r2SCAN+rVV10 gives Mo2GaC(0001) grown on Bi2In4S9(001) (remark: this method failed a lab check: work of separation) an ideal work of separation (W_sep) of 3.01 J/m^2.